Computed values

Al2O3 on InGaZnO4 (both amorphous), Ga atom (bonded to 4 O at 1.80 to 2.01 Å and 1 F at 2.04 Å; bonded to the added F; 5.3 Å into the amorphous InGaZnO4 from the interface) at an O vacancy with added F (charge +1; 6.3 Å into the amorphous InGaZnO4 from the interface) in a stack by HSE06 (remark: one small model of the interface) => Ga IAO charge (ground state) 1.08 e
Al2SiO5 layer on the (0001) surface of GaN, Ga atom (bonded to 1 H at 1.78 Å and 4 N at 1.97 to 2.02 Å; bonded to the added H; 4.2 Å into the GaN from the interface at the N face (000-1) of GaN) at interstitial H (charge -1; 4.9 Å into the GaN from the interface at the N face (000-1) of GaN) in a stack by HSE06 (remark: one small model of the interface) => Ga IAO charge (ground state) 0.82 e
SiO2 on GaN(1-100), Ga atom (bonded to 1 H at 1.54 Å and 3 N at 1.96 to 2.01 Å; bonded to the added H; 0.7 Å into the GaN from the interface) at an N vacancy with added 2 H (charge +1; 0.3 Å into the amorphous SiO2 from the interface) in a stack by HSE06 (remark: one small model of the interface; atoms move off their sites; a lower structure may be missing) => Ga IAO charge (ground state) 0.67 e
Si3N4 on polar Al0.25Ga0.75N surfaces, Ga atom (bonded to 3 N at 1.89 Å; 4.4 Å from the defect's centre; 1.0 Å into the Al0.25Ga0.75N from the interface at the metal face (0001) of Al0.25Ga0.75N) at interstitial H (charge +1; 1.8 Å into the amorphous Si3N4 from the interface at the metal face (0001) of Al0.25Ga0.75N) in a stack by HSE06 (remark: one small model of the interface; includes a wider rearrangement of the stack; a bond of the stack has broken) => Ga IAO charge (ground state) 0.92 e